With DFT-LDA, we obtain for tetragonal calcium peroxide (CaO2) [I4/mmm] a calculated E_g^dir of 2.886 eV. Calculations on tetragonal ordered SnCd0.5Zn0.5O2 [P4/mmm] with SevenNet-l3i5 (machine-learned potential) yield a c44 of 25.82 GPa, a Poisson's ratio (Voigt–Reuss–Hill average) of 0.396, a v_L (polycrystal) of 4.927 km/s, a polycrystalline shear wave velocity of 2.044 km/s and a Debye temperature derived from elastic moduli of 283.2 K.